Q: What does AM05 give for orthorhombic BaPb3S4 (Cmmm) (remark: doubtful)?
A: The hole mass (harmonic mean over directions) is 0.162 m_e.